{"formula": "tetragonal Mn6CoPt intermetallic", "sg": "#123", "case": "neutral platinum on the cobalt site, simulation box of 32 atoms", "xc": "GGA-PBEsol", "remark": "doubtful", "mean outward NN displacement Δr around the defect [Å]": 0.059, "largest displacement magnitude among host-lattice atoms [Å]": 0.063}
{"formula": "trigonal zirconium titanium nitride (Zr5TiN6)", "sg": "#164", "case": "neutral nitrogen vacancy (site 1 of 3), simulation box of 36 atoms", "xc": "r²SCAN", "mean outward NN displacement Δr around the defect [Å]": 0.054, "largest displacement magnitude among host-lattice atoms [Å]": 0.063}
{"formula": "trigonal Ru2CoNi3Al6 intermetallic", "sg": "#156", "case": "neutral nickel vacancy (site 1 of 3), simulation box of 36 atoms", "xc": "r²SCAN", "mean outward NN displacement Δr around the defect [Å]": -0.050, "largest displacement magnitude among host-lattice atoms [Å]": 0.056}
{"formula": "orthorhombic Nb14PtSn intermetallic", "sg": "#65", "case": "neutral niobium vacancy (site 3 of 6), simulation box of 32 atoms", "xc": "r²SCAN", "mean outward NN displacement Δr around the defect [Å]": -0.014, "largest displacement magnitude among host-lattice atoms [Å]": 0.059}